Simulation summary

C4H3N3 [Pc], +3% uniaxial strain along [001] | LDA (remark: doubtful) | electron effective mass 3.40 m0
MgMoN2 [P63/mmc, No. 194], uniaxial strain ∥ [11-20]: +1%, transverse dimensions constant | TASK | electron effective mass 0.56 m0